First-principles data

transition-state theory on r2SCAN+rVV10 (no better than guessing on published processes) run on bare W(110) versus methylated amorphous SiO2 (a model of SiOCH), with 2.8 Si-CH3 and 1.4 OH per nm², initial uptake of tetrakis(dimethylamido)hafnium with no inhibitor, at 10 Pa precursor (remark: this method missed its lab check on sticking probabilities; first steps on ideal surfaces, not a film's selectivity; one patch of a glass that a learned potential made; the slab may have a lower form; this approach missed its lab check on selectivity; uptake on SiOCH may be too high; uptake on W(110) may be too high) finished: log10 of the uptake rate ratio of W(110) to SiOCH at 150 °C = 0.0, log10 of the uptake rate ratio of W(110) to SiOCH at 250 °C = 0.0, log10 of the uptake rate ratio of W(110) to SiOCH at 350 °C = 0.0